First-principles data

V_Ga near the interface of an Al₂O₃ layer on the As-terminated In₀.₅Ga₀.₅As(001) surface, 5.4 Å into the In0.5Ga0.5As from interface 2, the lower As-terminated (001) face of In0.5Ga0.5As against Al2O3, at a site bonded to 4 As, Fermi level at the VBM of In0.5Ga0.5As, against α-Ga; HISS (remark: one site in one model; the defect moves or rebonds away from this site; includes a wider rearrangement of the stack; a hybrid's energy for a metal is a doubtful reference; not checked against measurements); formation energy (charge 0): 3.41 eV; formation energy (charge -1): 3.77 eV
interstitial H near the interface of ZrO₂/SiO₂ on Si(001), 1.4 Å into the amorphous ZrO2 from interface 3, the second interface of SiO2 with ZrO2, bonded to 1 O at charge +1, bonded to 2 Zr at charge -1, Fermi level at the VBM of Si, against H2 molecules; HISS (remark: one site in one model; not checked against measurements); formation energy (charge +1): -0.60 eV
Ru(acac)(CO)2 adsorbed on Al/Ru-terminated RuAl(110), acac: acetylacetonate; optB88-vdW//rev-vdW-DF2 (remark: the same calculation in rev-vdW-DF2 missed its lab check); formation energy (against Ru(s), CH4(g), H2O(g) and H2(g)): 5.98 eV
interstitial H near the interface of HfO₂/SiO₂ on Si(001), 1.3 Å into the amorphous SiO2 from interface 1, the upper (001) face of Si against SiO2, bonded to 1 Si at charge +1, bonded to 1 Si at charge -1, Fermi level at the VBM of Si, against H2 molecules; DFT-r2SCAN (remark: one site in one model; not checked against measurements); formation energy (charge -1): 1.01 eV
N replacing O near the interface of an amorphous Al₂O₃ layer on amorphous InGaZnO₄, 0.6 Å into the amorphous InGaZnO4 from interface 2, at a site bonded to 1 Al + 1 Ga + 1 In, Fermi level at the VBM of amorphous InGaZnO4, against N2 molecules and O2 molecules; HISS (remark: one site in one model; includes a wider rearrangement of the stack; not converged with the cell's size; an unsure charge correction; not checked against measurements); formation energy (charge +3): -1.14 eV; formation energy (charge +2): 0.95 eV
cyclo[CH₂CH₂CHCHCH] surface species on iridium (100); optB88-vdW//rev-vdW-DF2 (remark: the same calculation in rev-vdW-DF2 missed its lab check); formation energy (against CH4(g) and H2(g)): 3.22 eV
CH3CH(CH3)NC(CH2)NC(CH2)CH3 adsorbed on Al/Cu-terminated η2-CuAl(001) (axes b < c < a); rev-vdW-DF2 (remark: this method missed its lab check); formation energy (against CH4(g), NH3(g) and H2(g)): 5.80 eV
a Ga vacancy near the interface of pseudomorphic In0.5Ga0.5As on InP(001), 5.2 Å into the In0.5Ga0.5As from interface 1, at a site bonded to 4 As, Fermi level at the VBM of In0.5Ga0.5As, against α-Ga; DFT-r2SCAN (remark: one site in one model; the defect moves or rebonds away from this site; not checked against measurements); formation energy (charge +3): 3.62 eV; formation energy (charge 0): 3.48 eV